DFT results

Calculations on InPdLa<sub>4</sub> (C2/c, No. 15) with DFT (r2SCAN) yield an absolute value of the nuclear quadrupole coupling constant of indium of 104 MHz and a highest pure quadrupole resonance frequency of indium of 16.6 MHz. Calculations on Sn<sub>6</sub>Ru<sub>4</sub>Sr (I-42m, No. 121) with DFT (r2SCAN) yield an absolute value of the nuclear quadrupole coupling constant of ruthenium of 57.8 MHz and a highest pure quadrupole resonance frequency of ruthenium of 17.3 MHz.